[ωB97X-D3(BJ)] gas-phase abstraction Co(N,N,N',N'-tetramethylethylenediamine)Cl2 + NH2 → Co(CH3N(CH2)CH2CH2N(CH3)CH3)Cl2 + NH3, tmeda: tetramethylethylenediamine: length of the first reactant's carbon–hydrogen bond undergoing reaction = 1.10 Å, Mayer bond order of the first reactant's reacting carbon–hydrogen bond = 0.95, Hirshfeld stockholder charge of the first reactant's cobalt atom = 0.26 e, Hirshfeld partial charge on C at the reaction center of the first reactant = -0.06 e
[ωB97X-D3(BJ)] product complex of the gas-phase abstraction Al(N(CH3)2)3 + O → Al(CH3NCH2)(N(CH3)2)2 + OH, S = 1: C-H bond length (bond that breaks during the reaction) = 4.02 Å, MBO(C–H) for the bond broken during the reaction = 0.00, oxygen–hydrogen distance for the bond that the reaction forms = 0.96 Å, Mayer bond order of the O–H bond formed in the reaction = 0.94
[ωB97X-D3(BJ)] gas-phase abstraction Al(CH3CH(CH3)O)(CH3)2 + F → Al(CH3CH(CH2)O)(CH3)2 + HF: length of the first reactant's carbon–hydrogen bond undergoing reaction = 1.10 Å, Mayer bond order of the first reactant's reacting carbon–hydrogen bond = 0.97, Hirshfeld stockholder charge of the first reactant's aluminum atom = 0.61 e, Hirshfeld partial charge on C at the reaction center of the first reactant = -0.12 e
[ωB97X-D3(BJ)] transition state of the gas-phase abstraction Rh(cod)Cp + F → Rh(cyclo[CH2CH2CHCHCH2CHCHCH])Cp + HF, doublet path; cod: 1,5-cyclooctadiene: C-H distance (breaking bond) = 1.30 Å, breaking-bond C-H MBO = 0.57, length of the forming F–H bond = 1.25 Å, Mayer bond order between the bond-forming F and H atoms = 0.37
[ωB97X-D3(BJ)] reactant complex of the gas-phase abstraction Pt(acac)2 + NH2 → Pt(CH3C(O)CHC(CH2)O)(acac) + NH3, doublet; acac: acetylacetonate: C-H bond length (bond that breaks during the reaction) = 1.10 Å, MBO(C–H) for the bond broken during the reaction = 0.95, nitrogen–hydrogen distance for the bond that the reaction forms = 2.94 Å, Mayer bond order of the N–H bond formed in the reaction = 0.00
[ωB97X-D3(BJ)] reactant complex of the gas-phase abstraction Ti(CH3CH(CH3)O)4 + OH → Ti(CH3CH(CH2)O)(CH3CH(CH3)O)3 + H2O, spin-1/2 state: C-H bond length (bond that breaks during the reaction) = 1.10 Å, MBO(C–H) for the bond broken during the reaction = 0.96, oxygen–hydrogen distance for the bond that the reaction forms = 3.75 Å, Mayer bond order of the O–H bond formed in the reaction = 0.00
[ωB97X-D3(BJ)] the transition state of the gas-phase abstraction Ir(cod)Cp + H → Ir(cyclo[CH2CH2CHCHCH2CHCHCH])Cp + H2, doublet path; cod: 1,5-cyclooctadiene: C-H distance (breaking bond) = 1.30 Å, breaking-bond C-H MBO = 0.53, d(H–H) of the forming bond = 1.00 Å, Mayer bond order for the newly forming hydrogen–hydrogen bond = 0.44
[ωB97X-D3(BJ)] the gas-phase abstraction Ru(cod)(CO)3 + OH → Ru(cyclo[CH2CH2CHCHCH2CHCHCH])(CO)3 + H2O, cod: 1,5-cyclooctadiene: length of the first reactant's carbon–hydrogen bond undergoing reaction = 1.10 Å, Mayer bond order of the first reactant's reacting carbon–hydrogen bond = 0.94, Hirshfeld stockholder charge of the first reactant's ruthenium atom = 0.27 e, Hirshfeld partial charge on C at the reaction center of the first reactant = -0.07 e
[ωB97X-D3(BJ)] transition state of the gas-phase abstraction Ni(dmap)2 + CH3 → Ni(CH3N(CH3)CHCH(CH3)O)(dmap) + CH4, doublet path; dmap: 1-dimethylamino-2-propoxide: C-H distance (breaking bond) = 1.31 Å, breaking-bond C-H MBO = 0.50, length of the forming C–H bond = 1.40 Å, Mayer bond order between the bond-forming C and H atoms = 0.54
[ωB97X-D3(BJ)] reactant complex of the gas-phase abstraction Ru(C6H6)(chd) + F → Ru(cyclo[CH2CHCHCHCHCH])(C6H6) + HF, doublet; chd: 1,3-cyclohexadiene: C-H bond length (bond that breaks during the reaction) = 1.10 Å, MBO(C–H) for the bond broken during the reaction = 0.94, fluorine–hydrogen distance for the bond that the reaction forms = 3.57 Å, Mayer bond order of the F–H bond formed in the reaction = 0.00
[ωB97X-D3(BJ)] transition state of the gas-phase abstraction Hf(N(CH3)2)3Cp + CH3 → Hf(CH3NCH2)(N(CH3)2)2Cp + CH4, via the spin-doublet route: C-H distance (breaking bond) = 1.25 Å, breaking-bond C-H MBO = 0.64, length of the forming C–H bond = 1.51 Å, Mayer bond order between the bond-forming C and H atoms = 0.39
[ωB97X-D3(BJ)] pre-abstraction complex for Al(C2H5)3 + NH2 → Al(CH3CH)(C2H5)2 + NH3 (gas phase), spin-1/2 state: C-H bond length (bond that breaks during the reaction) = 1.10 Å, MBO(C–H) for the bond broken during the reaction = 0.93, nitrogen–hydrogen distance for the bond that the reaction forms = 3.18 Å, Mayer bond order of the N–H bond formed in the reaction = 0.00
[ωB97X-D3(BJ)] gas-phase abstraction Ru(C2H5)Cp(CO)2 + O → Ru(CH3CH)Cp(CO)2 + OH: length of the first reactant's carbon–hydrogen bond undergoing reaction = 1.10 Å, Mayer bond order of the first reactant's reacting carbon–hydrogen bond = 0.95, Hirshfeld stockholder charge of the first reactant's ruthenium atom = 0.33 e, Hirshfeld partial charge on C at the reaction center of the first reactant = -0.20 e
[ωB97X-D3(BJ)] homogeneous gas reaction Ga(C2H5)3 + Br → Ga(C2H4)(C2H5)2 + HBr (abstraction by Br): length of the first reactant's carbon–hydrogen bond undergoing reaction = 1.10 Å, Mayer bond order of the first reactant's reacting carbon–hydrogen bond = 0.97, Hirshfeld stockholder charge of the first reactant's gallium atom = 0.50 e, Hirshfeld partial charge on C at the reaction center of the first reactant = -0.13 e
[ωB97X-D3(BJ)] homogeneous gas reaction AlH(CH3)2 + F → AlH(CH2)(CH3) + HF (abstraction by F): length of the first reactant's carbon–hydrogen bond undergoing reaction = 1.11 Å, Mayer bond order of the first reactant's reacting carbon–hydrogen bond = 0.93, Hirshfeld stockholder charge of the first reactant's aluminum atom = 0.55 e, Hirshfeld partial charge on C at the reaction center of the first reactant = -0.32 e
[ωB97X-D3(BJ)] transition state of the gas-phase abstraction Ta(N(CH3)2)5 + H → Ta(CH3NCH2)(N(CH3)2)4 + H2, via the spin-doublet route: C-H distance (breaking bond) = 1.25 Å, breaking-bond C-H MBO = 0.64, d(H–H) of the forming bond = 1.10 Å, Mayer bond order for the newly forming hydrogen–hydrogen bond = 0.32
[ωB97X-D3(BJ)] reactant complex of the gas-phase abstraction Ni(tmeda)Cl2 + Cl → Ni(CH3N(CH3)CH2CHN(CH3)CH3)Cl2 + HCl, doublet; tmeda: tetramethylethylenediamine (remark: spin-contaminated): C-H bond length (bond that breaks during the reaction) = 1.10 Å, MBO(C–H) for the bond broken during the reaction = 0.91, chlorine–hydrogen distance for the bond that the reaction forms = 2.64 Å, Mayer bond order of the Cl–H bond formed in the reaction = 0.03
[ωB97X-D3(BJ)] homogeneous gas reaction In(CH3)3 + F → In(CH2)(CH3)2 + HF (abstraction by F): length of the first reactant's carbon–hydrogen bond undergoing reaction = 1.10 Å, Mayer bond order of the first reactant's reacting carbon–hydrogen bond = 0.95, Hirshfeld stockholder charge of the first reactant's indium atom = 0.60 e, Hirshfeld partial charge on C at the reaction center of the first reactant = -0.31 e
[ωB97X-D3(BJ)] gas-phase abstraction Al(CH3CH(CH3)O)(CH3)2 + O → Al(CH3C(CH3)O)(CH3)2 + OH: length of the first reactant's carbon–hydrogen bond undergoing reaction = 1.11 Å, Mayer bond order of the first reactant's reacting carbon–hydrogen bond = 0.92, Hirshfeld stockholder charge of the first reactant's aluminum atom = 0.61 e, Hirshfeld partial charge on C at the reaction center of the first reactant = 0.03 e
[ωB97X-D3(BJ)] gas-phase oxidative addition Rh(acac)(cod) + CH4 → RhH(acac)(CH3)(cod), acac: acetylacetonate, cod: 1,5-cyclooctadiene (remark: a species has a lower, rearranged form): C···H distance for the cleaved bond in the product = 2.38 Å, Mayer's bond order for the ruptured carbon-hydrogen bond in the reaction product = 0.04, Rh-C distance in the product (new bond) = 2.03 Å, Mayer's bond order for the new rhodium-carbon bond in the reaction product = 1.02, Rh-H distance in the product (new bond) = 1.52 Å, Mayer's bond order for the new rhodium-hydrogen bond in the reaction product = 0.85
[ωB97X-D3(BJ)] the gas-phase abstraction SiH(N(CH3)2)3 + O → SiH(N(CH2)(CH3))(N(CH3)2)2 + OH: length of the first reactant's carbon–hydrogen bond undergoing reaction = 1.10 Å, Mayer bond order of the first reactant's reacting carbon–hydrogen bond = 0.95, Hirshfeld partial charge on C at the reaction center of the first reactant = -0.06 e
[ωB97X-D3(BJ)] product complex of the gas-phase abstraction Mo(PhMe)2 + OH → Mo(cyclo[C(CH2)CHCHCHCHCH])(PhMe) + H2O, spin-1/2 state: C-H bond length (bond that breaks during the reaction) = 2.12 Å, MBO(C–H) for the bond broken during the reaction = 0.11, oxygen–hydrogen distance for the bond that the reaction forms = 0.98 Å, Mayer bond order of the O–H bond formed in the reaction = 0.95